First-principles data

When cubic Mg2Sn is calculated with vdW-DF2, the unit-cell parameter a is 6.931 Å. As measured, it has a = 6.765 Å (300 K).